| Compound | System | Theory | Remark | Segregation energy to the free surface, referenced to a substitutional solute in bulk Cu, without solute migration to another surface site after cleavage (negative favours segregation) [eV] |
|---|---|---|---|---|
| Hf at the Cu Σ11 (113) symmetric tilt GB with [1-10] tilt axis (fcc) | area per solute atom of 0.85 nm² | r²SCAN | not checked against measurements | 0.17 |